First-principles data

Q: What does VASP (PBEsol) give for boron-doped diamond (C) with [B] = 10^19 cm⁻³ grown at 1100 °C (remark: an upper limit)?
A: The log10 of the compensating charge per cm³ is 12.

Task: estimate the HSE (33% exact exchange) defect energies in mass action result for GaP with 30% GaAs, doped with 10^16.6 cm⁻³ Be, grown at 750 °C with anion share 0.4 (remark: an upper limit).
Answer: log10 of the compensating charge per cm³ 12

Q: What does VASP (PBEsol with hybrid band edges) give for SnS-based alloy (SnSe fraction: 10%, dopant: Na, doping level: 10^18.5/cm³, growth temp.: 300 °C, anion share: 0.85) (remark: an upper limit)?
A: The log10 of the compensating charge per cm³ is 12.

Q: What does VASP (PBEsol) give for GaAs, doped with 10^16.6 cm⁻³ Zn, grown at 600 °C with anion share 0.5 and 10^−1 bar of hydrogen, annealed at 450 °C (remark: an upper limit)?
A: The log10 of the compensating charge per cm³ is 12.

Task: estimate the VASP (PBEsol with hybrid band edges) result for MoSe2 doped to 10^20.67 cm⁻³ with niobium and grown at 1100 °C with the anion chemical potential a fraction 0.7 of the way from the anion-poor to the anion-rich limit (remark: an upper limit).
Answer: log10 of the compensating charge per cm³ 12

Q: What does HSE (33% exact exchange) defect energies in mass action give for sodium-doped SnS with a dopant concentration of 10^18.1 cm⁻³, annealed at 350 °C after growth at 350 °C, an anion share of 1 and a hydrogen partial pressure of 10^−4 bar (remark: hydrogen from H2 or its compound with the anion, whichever gives it the lower chemical potential; an upper limit)?
A: The log10 of the compensating charge per cm³ is 12.

Q: What does our DFT code (r2SCAN) give for GaSb-based alloy (AlSb fraction: 12%, dopant: Zn, doping level: 10^18.85/cm³, growth temp.: 550 °C, anion share: 0) (remark: an upper limit)?
A: The log10 of the compensating charge per cm³ is 12.

Task: estimate the DFT code (r2SCAN) result for Ge, doped with 10^18.9 cm⁻³ Ga, grown at 900 °C (remark: an upper limit).
Answer: log10 of the compensating charge per cm³ 12

Q: What does our DFT code (r2SCAN) give for SnS with 50% SnSe, doped with 10^16 cm⁻³ Na, grown at 320 °C with anion share 1 (remark: an upper limit)?
A: The log10 of the compensating charge per cm³ is 12.

Q: What does our DFT code (r2SCAN) give for Si, doped with 10^19.42 cm⁻³ Ga, grown at 1200 °C (remark: an upper limit)?
A: The log10 of the compensating charge per cm³ is 12.

Q: What does HSE06 defect energies with mass action give for WS2 doped to 10^20.7 cm⁻³ with niobium and grown at 900 °C with the anion chemical potential a fraction 1 of the way from the anion-poor to the anion-rich limit (remark: an upper limit)?
A: The log10 of the compensating charge per cm³ is 12.

Task: estimate the DFT code (r2SCAN) result for GaAs-based alloy (GaP fraction: 40%, dopant: Be, doping level: 10^16.87/cm³, growth temp.: 720 °C, anion share: 0.5) (remark: an upper limit).
Answer: log10 of the compensating charge per cm³ 12

Q: What does HSE06 defect energies in mass action give for MoS2 doped to 10^17.6 cm⁻³ with niobium and grown at 700 °C with the anion chemical potential a fraction 0.6 of the way from the anion-poor to the anion-rich limit (remark: an upper limit)?
A: The log10 of the compensating charge per cm³ is 12.

Task: estimate the VASP (PBEsol) result for CuAlO2 (dopant: Li, doping density: 10^15/cm³, growth: 1100 °C at anion share 1 and Cu share 0.5).
Answer: log10 of the compensating charge per cm³ 16.72 and supersaturation -1.64 eV

Q: What does VASP (PBEsol) give for SnO doped with sodium (10^19.56 cm⁻³) and lead (10^19.4 cm⁻³) at a growth temperature of 300 °C and an anion share of 1 (remark: an upper limit)?
A: The log10 of the compensating charge per cm³ is 12.

Q: What does HSE06 defect energies with mass action give for arsenic-doped WSe2 with a dopant concentration of 10^19.7 cm⁻³, annealed at 425 °C after growth at 1100 °C, an anion share of 0.15 and a hydrogen partial pressure of 10^−3.5 bar (remark: an upper limit)?
A: The log10 of the compensating charge per cm³ is 12.

Task: estimate the DFT code (r2SCAN) result for WSe2, doped with 10^20.6 cm⁻³ Nb, grown at 1000 °C with anion share 0.3 (remark: an upper limit).
Answer: log10 of the compensating charge per cm³ 12

Task: estimate the DFT code (r2SCAN) result for GaP, doped with 10^15.6 cm⁻³ C, grown at 1000 °C with anion share 0.5 and 10^−1 bar of hydrogen, annealed at 475 °C (remark: an upper limit).
Answer: log10 of the compensating charge per cm³ 12